DFT results

O-site F dopant in amorphous InGaZnO (In/Ga/Zn = 1/1/2), O site whose first coordination shell was Zn at 1.93, 2.01 and 2.11 Å plus In at 2.08 Å; HISS (remark: a learned potential made the glass; not checked against measurements; one site in one model; one of its charges may have a lower form; includes a lasting rearrangement of the glass); transition level below conduction band (+1/-1) -0.08 eV